Calculated properties

a-HfO2 with a surface OH coverage of 6.7 per nm², reaction FC6H4NH2* → FC6H4NH2 at a full inhibitor layer of FC6H4NH2 (bound by FC6H4NH2 + OH* → C6H5NF* + H2O; 3.3 per nm²), lateral cell area: 1.19 nm² | transition-state theory on HSE06-D3(BJ)//r2SCAN+rVV10 (remark: r2SCAN+rVV10 missed its lab check on layers' densities and losses; one patch of a glass that a learned potential made; the saddle may be that of another motion) | Arrhenius activation energy for the forward reaction (250 °C) 0.40 eV | lg(k_forward/s⁻¹) at 250 °C 9.5 | log10 of the reverse rate constant in s⁻¹ at 250 °C 9.3
dried amorphous SiO2, with strained, exposed Si and 1.4 free OH per nm², reaction [C4H9S]* + Ru(tmm)(CO)3 → [C4H9S]Ru(tmm)(CO)2* + CO (Ru(tmm)(CO)3 = tricarbonyl(trimethylenemethane)ruthenium) at a full inhibitor layer of butanethiol (bound by BuSH → C4H9S* + H*; 0.7 per nm²), 1.45 nm² cell, gas at 10 Pa | transition-state theory on r2SCAN+rVV10 (remark: not checked against measurements; an unconfirmed saddle; one patch of a glass that a learned potential made; the slab has a lower form; with estimated vibrations) | log10 of the frequency factor for reaction of the adsorbed molecule in s⁻¹ at 250 °C 12.6
TiN (100), bare, MoO2Cl2 adsorbed on a full inhibitor layer of 1,3-diisopropylimidazol-2-ylidene (bound by IiPr → C9H15N2* + ½ H2; 1.7 per nm²), less one molecule per cell,, lateral cell area: 1.78 nm² | r2SCAN+rVV10 (remark: not checked against measurements; its electronic state is in doubt) | energy of molecular adsorption, with negative values meaning bound -5.14 eV
clean (111) facet of Cu, reaction Ru(EtCp)(dmpd) → C14H19Ru* + H* (by C-H scission; Ru(EtCp)(dmpd) = (2,4-dimethylpentadienyl)(ethylcyclopentadienyl)ruthenium) at a full inhibitor layer of 3-hexyne (bound by hexyne → C6H9* + ½ H2; 2.7 per nm²), less one molecule per cell,, lateral cell area: 1.48 nm² | optB88-vdW//r2SCAN+rVV10 (remark: not checked against measurements; the inhibitors move aside, over an unknown barrier) | reaction energy before product desorption, relative to the separated reactants -0.03 eV
Ru(0001), with a quarter layer of O in hcp hollows (2×2), reaction MoO2Cl2 → MoO2Cl* + Cl* at a full inhibitor layer of aniline (bound by aniline → C6H6N* + ½ H2; 4.0 per nm²), less one molecule per cell,, 1.76 nm² cell, gas at 10 Pa | transition-state theory on rev-vdW-DF2//r2SCAN+rVV10 (remark: not checked against measurements; an upper limit; with estimated vibrations) | log10 γ (γ = reaction probability per collision) at 400 °C -0.6
clean (110) facet of W, reaction HfCl4 → HfCl3* + Cl* at a full inhibitor layer of butanethiol (bound by BuSH → C4H9S* + ½ H2; 6.1 per nm²), less one molecule per cell,, 10 Pa gas pressure, 1.48 nm² cell | transition-state theory on rev-vdW-DF2//r2SCAN+rVV10 (remark: not checked against measurements; from a constrained structure, not a true saddle; the inhibitors move aside, over an unknown barrier; the reference layer relaxed to a lower form; the top may be a constrained point on the way into the layer; the top of the way in, as none of the reaction's own was located; with estimated vibrations) | log10 k_fwd (k_fwd in s⁻¹, adsorbed reactant) at 250 °C 0.9